Simulation summary

1. amorphous InGaZnO₄ quenched at 3 K/ps, O atom (neighbours Zn at 1.98 Å (which has 4 O), In at 2.08 Å (5 O), In at 2.13 Å (5 O), In at 2.54 Å (4 O); 3.09 Å from the defect) at an O vacancy (charge 0; the missing O was bonded to 3 In; nearest metals In at 1.9 Å, In at 2.0 Å, In at 2.1 Å, Zn at 2.9 Å and Ga at 3.4 Å): r²SCAN ΔSCF (remark: not checked against measurements; a learned potential made the glass) O 1s BE shift vs. mean O BE of the defect-free film -0.41 eV
2. amorphous In₂O₃ (a-In₂O₃), O atom (of a hydroxyl; neighbours In at 2.25 Å (which has 5 O), In at 2.30 Å (6 O), In at 2.35 Å (6 O); H at 0.996 Å; 1.0 Å from the defect) at interstitial H (charge +1; as a hydroxyl; nearest metals In at 2.6 Å, In at 2.6 Å, In at 2.9 Å, In at 3.0 Å and In at 3.2 Å): r²SCAN ΔSCF (remark: a learned potential made the glass; without the cell's charged background, about 0.2 eV higher per unit of positive charge) O 1s BE shift vs. mean O BE of the defect-free film 1.46 eV
3. bare CoSi2(111), ending in a Si-Co-Si trilayer, O atom (bonded to C, and to Si of the surface) of intact adsorbed Mo(CO)6, coverage 0.91 per nm²: PBEsol ΔSCF on r²SCAN+rVV10 geometries (remark: not checked against measurements; at best metastable, as a reacted form is lower) O 1s binding energy plus the adsorbate-free surface's work function, minus the 1s binding energy of O bonded to C in gaseous hexacarbonylmolybdenum -2.49 eV
4. cubic Y₂O₃, (N_O + Vac_O) complex, charge +1, atom: O with 4 Y at 2.23 to 2.40 Å, 2.8 Å from the defect: HSE06 ΔSCF on r²SCAN geometries (remark: such values missed their lab check) O 1s core-level shift relative to the perfect crystal 0.56 eV